{"compound": "monoclinic C7H12O6", "space_group": "P21, monoclinic", "method": "r2SCAN+rVV10 shifted to the HSE06 gap", "refractive index at 589 nm (at 33° from a)": 1.57, "refractive index at 589 nm (along b)": 1.59, "refractive index at 589 nm (at 19° from c)": 1.64}
{"compound": "triclinic CuSeO4·H2O", "space_group": "P-1, triclinic", "method": "r2SCAN shifted to the HSE06 gap", "refractive index at 589 nm (at 52° from c)": 1.69, "refractive index at 589 nm (at 31° from a)": 1.75, "refractive index at 589 nm (at 41° from c)": 1.81}
{"compound": "monoclinic CaAl4Si2O11", "space_group": "Cc, monoclinic", "method": "r2SCAN shifted to the HSE06 gap", "refractive index at 589 nm (at 3° from c)": 1.74, "refractive index at 589 nm (nearly perpendicular to the bc plane)": 1.76, "refractive index at 589 nm (along b)": 1.76}
{"compound": "trigonal CoAlPaO6", "space_group": "P312, trigonal", "method": "r2SCAN+U shifted to the HSE06 gap", "refractive index at 589 nm (across c)": 2.57, "refractive index at 589 nm (along c)": 2.53}
{"compound": "trigonal AcCdIO6", "space_group": "P312, trigonal", "method": "r2SCAN shifted to the HSE06 gap", "refractive index at 589 nm (across c)": 1.90, "refractive index at 589 nm (along c)": 1.87}
{"compound": "triclinic Mg7FeSi4O16", "space_group": "P-1, triclinic", "method": "r2SCAN+U shifted to the HSE06 gap", "refractive index at 589 nm (at 11° from c)": 1.66, "refractive index at 589 nm (at 17° from b)": 1.68, "refractive index at 589 nm (at 15° from a)": 1.69}
{"compound": "C16H16N4OS", "space_group": "P-1", "method": "r2SCAN+rVV10 shifted to the HSE06 gap", "refractive index at 589 nm (at 35° from c)": 1.73, "refractive index at 589 nm (at 39° from b)": 1.83, "refractive index at 589 nm (at 36° from a)": 2.23}
{"compound": "CsUTe2Cl", "space_group": "P21/m", "method": "r2SCAN+rVV10 shifted to the HSE06 gap", "refractive index at 589 nm (at 42° from a)": 2.04, "refractive index at 589 nm (at 24° from c)": 2.48, "refractive index at 589 nm (along b)": 2.65}